crystal & case & method & remark & energy of reaction with all species adsorbed separately [eV] \\
\hline
CHCHCCHC* → CHCHCCH* + C* on Al-terminated NiAl(100) & - & RPBE//rev-vdW-DF2 & not checked against measurements & -0.46 \\
Rh–ring bond cleavage in adsorbed Rh(cyclo[C(CHCH$_3$)CHCHCHCH]) on Rh(100), giving Rh* and cyclo[C(CHCH$_3$)CHCHCHCH]* & - & rev-vdW-DF2 & this method puts whole depositions too far uphill; an adsorbate's ring lies on the surface, and has nearly left its metal & -0.13 \\
reaction Al(CH3)3* → Al(CH3)2* + CH3* on Al-terminated RuAl(100) precovered with 1.9 dmbd per nm² & 1.61 nm² cell, dmbd: 2,3-dimethylbutadiene & rev-vdW-DF2 & this method puts whole depositions too far uphill; the program warned about an electronic state & -0.12 \\
ring-opening step cyclo[C(CH)CCCHCH]* → CHC(C)CHCHC* on the Al-terminated Ni$_2$Al$_3$(10$\bar{1}$1) surface & - & r²SCAN+rVV10//rev-vdW-DF2 & not checked against measurements & 0.30 \\
loss of one H atom from adsorbed CH$_3$CH$_2$I to the Mo(110) surface, leaving CH$_2$CH$_2$I* and H*, at a fluorine precoverage of 10.7 atoms per nm² & lateral cell area: 1.12 nm² & optB88-vdW//rev-vdW-DF2 & not checked against measurements; the layer rearranges into a higher form than its reference, and a lower one may exist; an adsorbed state may be short-lived; the layer has a lower arrangement that the search missed & 0.00 \\
reaction ZrCp2Cl2* + H* → ZrCp2Cl* + HCl* on Al-terminated D023-ZrAl3(110) & - & rev-vdW-DF2 & this method puts whole depositions too far uphill & 1.31 \\
splitting of surface-bound CH$_3$C(CH$_2$)CH$_3$ into surface-bound CH$_3$C(CH)CH$_3$ and one hydrogen adatom on the molybdenum/silicon-terminated (110) face of tetragonal MoSi$_2$ & - & RPBE//rev-vdW-DF2 & not checked against measurements & 0.23 \\
the reaction CHCCHC* → CCHC* + CH* on Ir(111) precovered with 5.8 O per nm² & 1.03 nm² cell & RPBE//rev-vdW-DF2 & not checked against measurements & 0.12 \\